DFT results

Within r2SCAN meta-GGA, NiSi(212)/Si(001) interface with Sn substituted for Si (incorporated dose: 0.56x10^14 at/cm2) (remark: the contact is strongly strained; an idealized interface; this method failed its lab check) is found to have an impurity energy at the interface relative to the Si interior of -0.46 eV and an energy to transfer the dopant from the NiSi interior to the interface of -0.94 eV.
Within r2SCAN meta-GGA, interstitial H at the WSi₂(110)/Si(001) interface (incorporated dose: 0.56x10^14 at/cm2) (remark: an idealized interface; this method failed its lab check) is found to have an impurity energy at the interface relative to the Si interior of -1.89 eV, an energy to transfer the dopant from the WSi₂ interior to the interface of -1.62 eV and a ΔSBH for electrons (doped − undoped) of -0.01 eV.
Ti₅Si₃(10-11)/Si(001) interface with In substituted for Si (incorporated dose: 0.56x10^14 at/cm2) was studied in r2SCAN meta-GGA (remark: another sort of site lies lower; the contact is strongly strained; an idealized interface; this method failed its lab check), where its impurity energy at the interface relative to the Si interior equals -1.37 eV and its energy to transfer the dopant from the Ti₅Si₃ interior to the interface equals -2.42 eV.
Sb in place of Si at the interface of Al(001) on Si(001) (1.69×10¹⁴ per cm²) was studied in HSE06 hybrid DFT (remark: the contact is strongly strained; the reference site may not be converged; a lone dopant may differ; an idealized interface; the same calculation in r2SCAN failed its lab check), where its impurity energy at the interface relative to the Si interior equals -1.37 eV.
Within r2SCAN meta-GGA, interstitial O at the ScSi(010)/Si(001) interface (incorporated dose: 0.42x10^14 at/cm2) (remark: an idealized interface; this method failed its lab check) is found to have an impurity energy at the interface relative to the Si interior of -1.13 eV and an energy to transfer the dopant from the ScSi interior to the interface of -0.07 eV.
Within HSE06 hybrid DFT, Bi_Ge or Bi_Si at the Ge/Si(001) interface (incorporated dose: 1.69x10^14 at/cm2) is found to have an impurity energy at the interface relative to the Si interior of 0.02 eV, an impurity energy at the interface relative to the Ge interior of -0.07 eV and an E(impurity in Ge) − E(impurity in Si) of 0.09 eV.
H_i at the Al(001)/Si(001) interface (incorporated dose: 1.69x10^14 at/cm2) was studied in r2SCAN meta-GGA (remark: the contact is strongly strained; an idealized interface; this method failed its lab check), where its impurity energy at the interface relative to the Si interior equals -1.33 eV, its impurity energy at the interface relative to the Al interior equals -0.50 eV and its E(impurity in Al) − E(impurity in Si) equals -0.82 eV.
Y in place of Ni at the interface of NiSi0.5Ge0.5(010) on Si0.5Ge0.5(001) (1.62×10¹⁴ per cm²) was studied in r2SCAN meta-GGA (remark: another sort of site lies lower; a lone dopant may differ; an idealized interface; this method failed its lab check), where its energy to transfer the dopant from the NiSi₀.₅Ge₀.₅ interior to the interface equals -1.89 eV and its ΔSBH for electrons (doped − undoped) equals -0.17 eV.
Within r2SCAN meta-GGA, MoSi₂(001)/Si(110) interface with Se substituted for Si (incorporated dose: 1.59x10^14 at/cm2) (remark: the contact is strongly strained; the reference site may not be converged; an idealized interface; this method failed its lab check) is found to have an impurity energy at the interface relative to the Si interior of -1.47 eV, an energy to transfer the dopant from the MoSi₂ interior to the interface of -1.57 eV and a ΔE for impurity transfer (bulk Si → bulk MoSi₂) of 0.11 eV.
Within HSE06 hybrid DFT, P on the shared Ge/Si sublattice at the interface of NiSi₀.₅Ge₀.₅(010) with Si₀.₅Ge₀.₅(001) (incorporated dose: 1.62x10^14 at/cm2) (remark: the reference site may not be converged; an idealized interface; the same calculation in r2SCAN failed its lab check) is found to have an energy to transfer the dopant from the Si₀.₅Ge₀.₅ interior to the interface of -1.07 eV, an energy to transfer the dopant from the NiSi₀.₅Ge₀.₅ interior to the interface of -0.32 eV and an energy change on moving the impurity from the interior of Si₀.₅Ge₀.₅ to the interior of NiSi₀.₅Ge₀.₅ of -0.74 eV.
Within r2SCAN meta-GGA, O substituting for As at the Pt(001)/GaAs(001) interface (incorporated dose: 1.56x10^14 at/cm2) (remark: the reference site may not be converged; a lone dopant may differ; an idealized interface; this method failed its lab check on Si and Ge) is found to have an energy to transfer the dopant from the GaAs interior to the interface of -1.55 eV.
substitutional Te on the Ge site at the GaAs/Ge(110) interface (incorporated dose: 1.46x10^14 at/cm2) was studied in r2SCAN meta-GGA, where its impurity energy at the interface relative to the Ge interior equals -0.22 eV.
Si(001)/NiSi₂(001) heterointerface with Te atoms occupying Si sites (incorporated dose: 0.84x10^14 at/cm2) was studied in r2SCAN meta-GGA (remark: an idealized interface; this method failed its lab check), where its impurity energy at the interface relative to the Si interior equals -0.51 eV and its energy to transfer the dopant from the NiSi₂ interior to the interface equals -1.21 eV.
Within r2SCAN meta-GGA, Pt(311)/GaN(10-10) contact with an interfacial H interstitial (incorporated dose: 2.02x10^14 at/cm2) (remark: the contact is strongly strained; the reference site may not be converged; a lone dopant may differ; an idealized interface; this method failed its lab check on Si and Ge) is found to have an energy to transfer the dopant from the GaN interior to the interface of -3.39 eV, an impurity energy at the interface relative to the Pt interior of -1.70 eV and a partitioning energy (bulk Pt minus bulk GaN) of -1.69 eV.
Within HSE06 hybrid DFT, hydrogen interstitial at the NiGe(001)/Ge(001) interface (incorporated dose: 1.03x10^14 at/cm2) (remark: the contact is strongly strained; an idealized interface; the same calculation in r2SCAN failed its lab check) is found to have an impurity energy at the interface relative to the Ge interior of -1.71 eV, an energy to transfer the dopant from the NiGe interior to the interface of -0.83 eV and a ΔE for impurity transfer (bulk Ge → bulk NiGe) of -0.88 eV.
Within r2SCAN meta-GGA, Zn_Ge or Zn_Si at the Ge/Si(110) interface (incorporated dose: 0.8x10^14 at/cm2) is found to have an impurity energy at the interface relative to the Si interior of -0.89 eV and an impurity energy at the interface relative to the Ge interior of 0.10 eV.
interfacial Sn occupying Ga or In lattice sites in the In₀.₅Ga₀.₅As/InP(001) heterostructure (incorporated dose: 0.72x10^14 at/cm2) was studied in r2SCAN meta-GGA, where its energy to transfer the dopant from the InP interior to the interface equals -0.19 eV and its energy to transfer the dopant from the In₀.₅Ga₀.₅As interior to the interface equals 0.07 eV.
Within r2SCAN meta-GGA, C in place of Si at the interface of CoSi2(111) on Si(111), type A (1.95×10¹⁴ per cm²) (remark: another sort of site lies lower; the contact is strongly strained; a lone dopant may differ; an idealized interface; this method failed its lab check) is found to have an impurity energy at the interface relative to the Si interior of -0.07 eV, an energy to transfer the dopant from the CoSi₂ interior to the interface of -1.73 eV and a ΔE for impurity transfer (bulk Si → bulk CoSi₂) of 1.66 eV.
WSi₂(110)/Si(111) interface with Ga substituted for Si (incorporated dose: 1.95x10^14 at/cm2) was studied in HSE06 hybrid DFT (remark: a nearly equal site gives another shift; the contact is strongly strained; an idealized interface; the same calculation in r2SCAN failed its lab check), where its impurity energy at the interface relative to the Si interior equals -0.91 eV, its energy to transfer the dopant from the WSi₂ interior to the interface equals -0.66 eV and its ΔE for impurity transfer (bulk Si → bulk WSi₂) equals -0.26 eV.
Ge in place of Al or Ga at the interface of AlAs on GaAs(001) (0.78×10¹⁴ per cm²) was studied in r2SCAN meta-GGA, where its energy to transfer the dopant from the GaAs interior to the interface equals 0.04 eV and its energy to transfer the dopant from the AlAs interior to the interface equals -0.01 eV.
ZrB₂(0001)/GaN(0001) heterojunction with Zn replacing Ga at the interface (incorporated dose: 2.85x10^14 at/cm2) was studied in HSE06 hybrid DFT (remark: the reference site may not be converged; a lone dopant may differ; an idealized interface; the same calculation in r2SCAN failed its lab check on Si and Ge), where its energy to transfer the dopant from the GaN interior to the interface equals -1.29 eV.
C substituting for Si at the Si(001)/SiO₂ interface (abrupt model) (incorporated dose: 1.69x10^14 at/cm2) was studied in HSE06 hybrid DFT (remark: an idealized interface; this method failed its lab check), where its impurity energy at the interface relative to the Si interior equals -0.79 eV and its upward shift of the SiO₂ band edges relative to silicon caused by the dopant equals -0.06 eV.
Cd in place of Al or Ga at the interface of Al0.5Ga0.5As on GaAs(001) (0.78×10¹⁴ per cm²) was studied in r2SCAN meta-GGA, where its energy to transfer the dopant from the GaAs interior to the interface equals 0.03 eV and its energy to transfer the dopant from the Al₀.₅Ga₀.₅As interior to the interface equals -0.03 eV.
Within r2SCAN meta-GGA, Be in place of Al or Ga at the interface of Al0.5Ga0.5As on GaAs(001) (0.78×10¹⁴ per cm²) is found to have an energy to transfer the dopant from the GaAs interior to the interface of 0.03 eV and an energy to transfer the dopant from the Al₀.₅Ga₀.₅As interior to the interface of -0.15 eV.
4H-SiC(0001)/TiN(111) heterointerface with Pt atoms occupying Ti sites (incorporated dose: 0.76x10^14 at/cm2) was studied in r2SCAN meta-GGA (remark: the contact is strongly strained; an idealized interface; this method failed its lab check on Si and Ge), where its energy to transfer the dopant from the TiN interior to the interface equals -0.33 eV.
Within HSE06 hybrid DFT, CoSi₂/Si(001) contact with the sevenfold interface structure and S dopant atoms on interfacial Si sites (incorporated dose: 1.69x10^14 at/cm2) (remark: another sort of site lies lower; the contact is strongly strained; a lone dopant may differ; an idealized interface; the same calculation in r2SCAN failed its lab check) is found to have an impurity energy at the interface relative to the Si interior of -1.35 eV, an energy to transfer the dopant from the CoSi₂ interior to the interface of -0.49 eV and a ΔE for impurity transfer (bulk Si → bulk CoSi₂) of -0.87 eV.
C in place of As at the interface of ErAs(001) on GaAs(001), ending in As (1.56×10¹⁴ per cm²) was studied in HSE06 hybrid DFT (remark: an idealized interface; the same calculation in r2SCAN failed its lab check on Si and Ge), where its energy to transfer the dopant from the GaAs interior to the interface equals -0.27 eV, its energy to transfer the dopant from the ErAs interior to the interface equals -1.01 eV and its energy change on moving the impurity from the interior of GaAs to the interior of ErAs equals 0.74 eV.
Se substituting for As at the Pt(001)/GaAs(001) interface (incorporated dose: 1.56x10^14 at/cm2) was studied in r2SCAN meta-GGA (remark: the reference site may not be converged; a lone dopant may differ; an idealized interface; this method failed its lab check on Si and Ge), where its energy to transfer the dopant from the GaAs interior to the interface equals -1.20 eV.
Within r2SCAN meta-GGA, Mg in place of Ga at the interface of Pd(001) on GaAs(001) (1.56×10¹⁴ per cm²) (remark: the reference site may not be converged; an idealized interface; this method failed its lab check on Si and Ge) is found to have an energy to transfer the dopant from the GaAs interior to the interface of -0.51 eV.
TiN(111)/GaN(10-10) contact with Si_Ga at the interface (incorporated dose: 3.03x10^14 at/cm2) was studied in HSE06 hybrid DFT (remark: another sort of site lies lower; the reference site may not be converged; a lone dopant may differ; an idealized interface; the same calculation in r2SCAN failed its lab check on Si and Ge), where its energy to transfer the dopant from the GaN interior to the interface equals -2.23 eV.
Within r2SCAN meta-GGA, Sb incorporated on Ge or Si sites at the boundary between the Si₀.₅Ge₀.₅ layer and the underlying Si(111) (incorporated dose: 0.65x10^14 at/cm2) (remark: the alloy is an ordered stand-in) is found to have an impurity energy at the interface relative to the Si interior of 0.02 eV and an energy to transfer the dopant from the Si₀.₅Ge₀.₅ interior to the interface of -0.05 eV.
NiSi₂(001)/Si(001) junction with Ir replacing Ni at the interface (incorporated dose: 1.69x10^14 at/cm2) was studied in HSE06 hybrid DFT (remark: an idealized interface; the same calculation in r2SCAN failed its lab check), where its energy to transfer the dopant from the NiSi₂ interior to the interface equals 0.15 eV and its ΔSBH for electrons (doped − undoped) equals 0.02 eV.